First-principles data

Calculations on BaMo2O6 in P-31m with r2SCAN meta-GGA yield a heat of formation of -2.44 eV per atom. Calculations on La₂PtPd₂ in #71 with r2SCAN meta-GGA yield an average volume per atom of 23.0 A^3/atom. With HSE06 hybrid DFT, we obtain for a neutral missing Se atom (site 5 of 5) in Hg₃Zn₅S₃Se₅ in #156 (48-atom cell, μ_i = μ_i(pure element)) an E_form of 3.83 eV. With LC-ωPBE, we obtain for a Ru-for-vanadium substitution in MgVO₃ in #63 (site fraction 1/6) a computed largest spacing between adjacent energy levels near the Fermi level of 8.980 eV, a computed HOMO-LUMO energy gap ΔE_HL of 8.980 eV, a total spin moment m_s of the cell of 7 μ_B and a maximum local spin moment of 1.073 μ_B. Calculations on the (0001) Pd₂Sn₃ surface in #194 (6.5 Å thick layer) with r²SCAN+SOC (remark: doubtful) yield an E_vac − E_F of 3.97 eV. With HSE12, we obtain for a sheet of WSTe in Pmma (3 layers) an IP of 5.28 eV. Calculations on TaRuAu in #107 with MACE-MPA-0 (machine-learned potential) yield a K_0 of 200 GPa. Calculations on Li₂Cu₆ZrTiTe₈ in #216 with WC yield an electron band mass of 1.35 m_0. With r2SCAN meta-GGA, we obtain for the (110) TiNbWAl surface in #216 (4.5 Å thick layer) a near-Fermi-level density of states (DOS, window half-width ≈ 0.2 eV) of 0.982 states/eV per atom. With vdW-DF3-opt2, we obtain for the (110) surface of Rh5InAl4 in P4/mmm (8.4 Å film) an E_vac − E_F of 4.93 eV. Calculations on Pb₆Cd₂SeTe₇ in #6 with r2SCAN meta-GGA yield a computed largest spacing between adjacent energy levels near the Fermi level of 0.723 eV and a computed HOMO-LUMO energy gap ΔE_HL of 0.723 eV. Calculations on a neutral Al antisite on the Ru site (next to 6 Al and 2 Ti) in TiRu₆Al₅ in #139 (cell size N_atoms = 24) with vdW-DF-cx (remark: doubtful) yield a near-Fermi-level density of states (DOS, window half-width ≈ 0.4 eV) of 0.514 states/eV per atom. With vdW-DF2, we obtain for the (100) In₂GaAs₂Sb surface in #119 (6.4 Å thick layer) a conduction band minimum below the vacuum level of 4.76 eV. With DD-r²SCANH, we obtain for a F-for-O substitution (site 2 of 2) in kotoite-type Mn₃B₂O₆ (site fraction 1/24) (remark: not the ground state) a computed largest spacing between adjacent energy levels near the Fermi level of 2.278 eV, a computed HOMO-LUMO energy gap ΔE_HL of 2.006 eV, a total spin moment m_s of the cell of 59 μ_B and a maximum local spin moment of 4.486 μ_B. When AlAs (F-43m) is measured, the band gap is 2.16 eV (298 K). With HSEsol, we obtain for zinc blende AlAs in #216 a computed largest spacing between adjacent energy levels near the Fermi level of 2.092 eV and a computed HOMO-LUMO energy gap ΔE_HL of 2.092 eV. Calculations on a Zn-for-Ag substitution (site 2 of 4) in AgVO₃ in #1 (site fraction 1/8) with vdW-DF-cx yield a total spin moment m_s of the cell of 1 μ_B and a maximum local spin moment of 0.632 μ_B.